Rb2MgZn2Si2H10 (space group C2/c, monoclinic) was studied in r2SCAN, where its rigidity modulus equals 13 GPa and its elastic modulus equals 34 GPa. Within r2SCAN, Tl2InTi15O12Te6 (space group P4/mmm, tetragonal) is found to have a density of 5.89 g/cm³, an energy relative to the most stable decomposition products of 68 meV/atom, an E_coh of 5.49 eV/atom and a density of states at the Fermi level of 0.49 per eV per atom. Ba16GdSc15O40 (space group Pm) was studied in r2SCAN, where its density equals 5.35 g/cm³, its energy relative to the most stable decomposition products equals 25 meV/atom and its E_coh equals 6.34 eV/atom. AgBO2 (space group Cc) was studied in DD-RSH-CAM with spin-orbit coupling, where its offset of the lowest direct gap above the band gap calculated with DD-RSH-CAM equals 0.06 eV. Within r2SCAN+rVV10, Be3(SH)2Se2 (space group Fdd2, orthorhombic) is found to have a density of 2.92 g/cm³, an energy relative to the most stable decomposition products of 40 meV/atom and an E_coh of 3.82 eV/atom. The (001) face of Fe2Au (space group I4/mmm, tetragonal) (slab: large) was studied in r2SCAN, where its F adsorption energy (r2SCAN) equals 0.39 eV. Within r2SCAN+rVV10, KTi3Sb4Te (space group P6/mmm, hexagonal) is found to have a K_0 of 34 GPa. scandium digermanide (space group Cmcm, orthorhombic) was studied in LDA, where its volume per atom equals 17.2 Å^3/atom. Within HSE06, GaHfSe3 (space group P-3m1, trigonal) is found to have a calculated E_g of 0.88 eV. Ti3Cu2ZnGa6 (space group I4/mmm, tetragonal) was studied in r2SCAN+rVV10, where its rigidity modulus equals 66 GPa and its elastic modulus equals 168 GPa. KNaCaY2ZrSb2TeBr2 (space group P4/nmm) was studied in LDA, where its density equals 4.97 g/cm³, its energy relative to the most stable decomposition products equals 50 meV/atom and its density of states at the Fermi level equals 0.36 per eV per atom. NaFe(CO3)(SeO3) (space group R3) was studied in r2SCAN+U+rVV10, where its volume per atom equals 11.4 Å^3/atom. Na2Lu4Si8PN17 (space group Cm, monoclinic) was studied in r2SCAN, where its net spin moment equals 0.00 μB per atom. actinium oxybromide (space group P4/nmm, tetragonal) was studied in r2SCAN+rVV10, where its rigidity modulus equals 34 GPa and its elastic modulus equals 88 GPa. Ca4Ir7Ge6 (space group Im-3m, cubic) was studied in r2SCAN, where its volume per atom equals 17.1 Å^3/atom. NiPt (space group Pm, monoclinic) was studied in r2SCAN, where its density equals 15.84 g/cm³, its energy relative to the most stable decomposition products equals 51 meV/atom, its E_coh equals 5.25 eV/atom and its density of states at the Fermi level equals 0.75 per eV per atom. Within HSE06, NiHfW3O12 (space group R-3, rhombohedral) is found to have a ΔH_f of -2.33 eV/atom. Within PET-MAD corrected by r2SCAN, by classical dynamics, Cu6SeS2 (space group P4_12_12, tetragonal) (element: Cu, temperature: 600, vacancies: 0) is found to have a log Cu tracer diffusivity (or upper bound) in the defect-free crystal at 600 K of -4.86 log₁₀ of cm²/s, a log₁₀ Cu-ion conductivity (or upper bound) of the defect-free crystal at 600 K from MD with a DFT-corrected potential of 0.68 S/cm and a Cu diffusion activation energy E_a (pristine crystal, MD with a DFT-corrected MLIP) of 0.17 eV. KInO2 (space group Pna2_1, orthorhombic) was studied in HSE06, where its ΔH_f equals -1.53 eV/atom. The (310) surface of NiNb2O6 (space group Pbcn) was studied in r2SCAN+U, where its surface energy per unit area equals 1.12 J/m2. Within HSE06, Y3AlO6 (space group Cmc2_1, orthorhombic) is found to have a calculated E_g of 6.07 eV. Within HSEsol, Cs24PdTh12Se35 (space group Cm, monoclinic) is found to have a calculated E_g of 2.16 eV. Y2HfO5 (space group Cmcm, orthorhombic) was studied in HSE06, where its calculated E_g (direct) equals 5.94 eV and its calculated energy gap including spin-orbit interaction equals 5.79 eV. Ti3BO (space group Cmcm, orthorhombic) was studied in r2SCAN, where its net spin moment equals 0.00 μB per atom.